First-principles data

majindeite (Mo3Mg2O8), oxygen self-interstitial
functional: r²SCAN with HSE06 band edges
remark: further charges may be stable
E_ZPL (hole capture, initial charge -1): 1.18 eV
dFC (hole capture, initial charge state -1): 0.48 eV
average phonon energy ⟨ħω⟩ for hole trapping at a defect of charge -1: 59 meV
S (Huang–Rhys, lower bound) for h⁺ capture at q = -1: 8.1
classical hole capture barrier (q = -1): 0.26 eV
luminescence band maximum for radiative capture of a hole by the defect with charge -1: 0.70 eV